Calculated properties

With DFT (PBEsol), we obtain for PbGeSi16C2 (Cm, No. 8) a density of 3.279 g/cm³, a lattice constant a of 30.90 Å, a lattice constant b of 3.677 Å, a lattice constant c of 6.735 Å, a β of the conventional cell of 94.37 ° and a mean distance from Ge to its 4 nearest neighbours of 2.357 Å.

With r2SCAN meta-GGA, we obtain for a substitutional Ga impurity at the Ge site in Ni5Al2Ge (C2/m, No. 12) (substitution level 1/4) a density of states within about 0.4 eV of the Fermi level of 0.576 states/eV per atom.

With EAM (force field), we obtain for Au4Ag(110) (C2/m, No. 12) (10.3 Å thick film) (remark: doubtful) a surface energy of 1.22 J/m2.

With r²SCAN+rVV10, we obtain for a substitutional Lu impurity at the Ca site in CaTiF6 (C2/m, No. 12) (substitution level 1/4) (remark: doubtful: the cells may differ in a second way, such as a distortion that only some of them made, so their differences needn't come from the stated change) a substitution energy of -0.43 eV.

Calculations on Cs2Hg3Ge2S8 (P-1, No. 2) with evGW@r²SCAN yield a computed widest gap near the Fermi level of 3.754 eV and a computed gap between filled and empty levels of 3.754 eV.

Calculations on Mn2Co3Ge(10-10) (P-3m1, No. 164) (3.5 Å thick film) with DFT (PBEsol) yield a mean distance to the nearest neighbour of 2.322 Å, a distance between the film's outermost nuclei of 3.011 Å and a shortest distance between two atoms of 2.246 Å.

With r2SCAN meta-GGA, we obtain for Ba2CaWO6(010) (C2/m, No. 12) (8.8 Å thick film) an ionization energy of 5.49 eV.

With sX-LDA, we obtain for SrH2PbO2Br2(010) (Cm, No. 8) (4.0 Å thick film) a computed band gap of 3.94 eV.

Calculations on a neutral La monovacancy in a sheet of LaTe2S (relative to the pure elements, supercell of 32 atoms) with DFT (PBEsol) (remark: doubtful) yield a defect formation energy of 6.84 eV.

Calculations on a substitutional C impurity at the N site (site 4 of 4) in Zr3Ti4N7 (R-3m, No. 166) (14.3% C-doped) with HSE06 hybrid DFT yield a density of states within about 0.4 eV of the Fermi level of 0.288 states/eV per atom.

Calculations on a neutral He interstitial defect in CaMg11Pd (P-1, No. 2) (relative to the pure elements, supercell of 26 atoms) with HSE06 hybrid DFT (remark: doubtful: it includes the strain energy of another functional's geometry) yield a defect formation energy of 1.43 eV.

With DFT-LDA, we obtain for SrMo31 (Fm-3m, No. 225) a density of states within about 0.4 eV of the Fermi level of 0.639 states/eV per atom.

With r2SCAN meta-GGA, we obtain for Cu substituting for Rh (next to 2 Al and 10 Rh) in Rh7Al (Fm-3m) (1 in 28) (remark: doubtful) a substitution energy of 0.38 eV.

With DFT (PBEsol), we obtain for MgCu4P2 (P42/mnm) a lowest optical phonon at the zone centre (negative if imaginary) of 82.60 cm⁻¹.

With DFT (PBEsol), we obtain for a substitutional Os impurity at the Fe site (site 2 of 3) in Ti2Fe3Ge2 (R3m, No. 160) (substitution level 1/12) a density of states within about 0.4 eV of the Fermi level of 0.852 states/eV per atom, a spin polarisation near the Fermi level of -37.76 %, a net spin moment of the cell of 5.742 μB and a largest spin moment on one atom of 1.291 μB.

With r²SCAN+rVV10, we obtain for a nanosheet of YFeF6 (C2/m, No. 12) (1 ML) a cleavage energy of 0.38 J/m2.

Calculations on AcOH(10-10) (R-3m, No. 166) (4.8 Å thick film) with r2SCAN meta-GGA (remark: doubtful: it includes the strain energy of another functional's geometry) yield a surface energy of 1.14 J/m2.

With HSE06 hybrid DFT, we obtain for InGa2Sn(101) (P4/nmm, No. 129) (4.1 Å thick film) (remark: doubtful) a work function of 4.33 eV.

Calculations on TiPd4Al3(11-20) (R-3m, No. 166) (10.9 Å thick film) with DFT (PBEsol) yield a density of states within about 0.2 eV of the Fermi level of 0.607 states/eV per atom.

Calculations on a substitutional S impurity at the O site (site 3 of 3) in KFeTi2O6 (C2/c, No. 15) (substitution level 1/24) with HSE06 hybrid DFT (remark: not the ground state) yield a substitution energy of 2.88 eV.

Calculations on Ga6PAs5 (C2) with DFT (PBEsol) yield an energy of formation of -0.33 eV/atom.

Calculations on a substitutional Ge impurity at the Al site in ZrNbAlC (P-3m1, No. 164) (substitution level 1/8) with r2SCAN meta-GGA yield a density of states within about 0.4 eV of the Fermi level of 0.361 states/eV per atom.

With HSE06 hybrid DFT, we obtain for a (110) slab of SrMnZrN3 (~9 Å thick, indexed on the ordered crystal's axes) a largest spin moment on one atom of 2.485 μB.

With r2SCAN meta-GGA, we obtain for neutral Al on the Pt site in BaPtAl2 (Cmcm, No. 63) (relative to the pure elements, supercell of 32 atoms) a defect formation energy of 2.48 eV.

Calculations on AgTl2AsSe4 (P1, No. 1) with HSE06 hybrid DFT yield a computed widest gap near the Fermi level of 2.001 eV and a computed gap between filled and empty levels of 2.001 eV.

Calculations on the (001) surface of Ta2Cr (I4/mmm) (9.7 Å film) with DFT (PBEsol) yield a density of states within about 0.2 eV of the Fermi level of 0.830 states/eV per atom.

With r2SCAN meta-GGA, we obtain for PbSe(10-10) (P6_3/mmc, No. 194) (14.6 Å thick film) a surface energy of 0.30 J/m2.

With PET-OMat-S+D3(BJ) (machine-learned potential), we obtain for BeOsSi (I4mm, No. 107) an energy of formation of -0.55 eV/atom.

Calculations on ScZrIn(100) (I4mm, No. 107) (6.6 Å thick film) with r2SCAN meta-GGA yield a mean distance to the nearest neighbour of 3.050 Å, a distance between the film's outermost nuclei of 4.995 Å and a shortest distance between two atoms of 2.976 Å.

With r²SCAN+D3(BJ)-ATM+SOC, we obtain for a substitutional In impurity at the Ag site in LaAg2Al2 (I4/mmm, No. 139) (10% In-doped) a density of states within about 0.4 eV of the Fermi level of 0.515 states/eV per atom.

Calculations on a substitutional Se impurity at the S site in La2BiS (R-3m, No. 166) (14.3% Se-doped) with HISS yield a density of states within about 0.4 eV of the Fermi level of 0.359 states/eV per atom.

With r2SCAN meta-GGA, we obtain for CdHg2S3(100) (I-4m2, No. 119) (4.1 Å thick film) an ionization energy of 5.87 eV.